First-principles data

Task: estimate the r²SCAN result for the (001) surface of HfNbAs [Pnma].
Answer: work function 4.15 eV

Task: estimate the HSEsol result for AlNOZn [Pca2$_{1}$].
Answer: calculated minimum direct band gap 3.69 eV, calculated density 4.70 g/cm^3 and energy relative to competing phases 6 meV per atom

Q: What does HSE give for AgCu2SbS4 [I-42m]?
A: The calculated electronic band gap is 0.97 eV.

Task: estimate the phonons at Γ and the response to a field (r²SCAN) result for Cu$_{2}$Se$_{3}$SiTeZn [Cm].
Answer: static dielectric constant used in AMSET 11.4 and effective polar-optical-phonon (POP) energy 27 meV

Q: What does r²SCAN give for ordered YMg$_{0.5}$Zn$_{1.5}$ [P$\bar{3}$m1]?
A: The line resistivity at 8 nm linewidth and 300 K (square cross-section, r2SCAN with any spin-orbit coupling correction) is 73.0 uOhm cm, the τ$_{Drude}$ (300 K, r2SCAN, SOC-corrected where applicable) is 6.9 fs, the phonon contribution to the resistivity at 77 K from Ziman's formula with the r2SCAN functional and any spin-orbit coupling (SOC) correction is 13.40 uOhm cm, the plasma frequency (r2SCAN, with any SOC correction) is 3.25 eV, the temperature coefficient of the phonon-limited resistivity at 300 K (r2SCAN, with any spin-orbit correction) is 0.348 % per K and the resistivity along the most resistive direction divided by that along the least resistive (r²SCAN, any spin-orbit correction included) is 1.43.

Task: estimate the r²SCAN result for a (30$\bar{3}$1)-oriented surface of Cu$_{3}$Pt$_{2}$Tb [P6/mmm].
Answer: surface energy γ 1.67 J/m²

Task: estimate the r²SCAN result for BaZn3Al2 [P6/mmm] (spin-orbit: if heavy).
Answer: electrical resistivity due to phonon scattering at 300 K in the direction of highest conductivity (r²SCAN plus any spin-orbit coupling correction) 17.67 uOhm cm, resistivity along the most resistive direction divided by that along the least resistive (r²SCAN, any spin-orbit correction included) 1.44, phonon contribution to the resistivity at 77 K from Ziman's formula with the r2SCAN functional and any spin-orbit coupling (SOC) correction 4.12 uOhm cm, temperature coefficient of the phonon-limited resistivity at 300 K (r2SCAN, with any spin-orbit correction) 0.354 % per K, τ$_{Drude}$ (300 K, r2SCAN, SOC-corrected where applicable) 9.3 fs and plasma frequency (r2SCAN, with any SOC correction) 4.88 eV

Q: What does r²SCAN give for Al$_{8}$CaCu$_{4}$ [I4/mmm]?
A: The shear modulus is 75 GPa and the Young's modulus of elasticity is 182 GPa.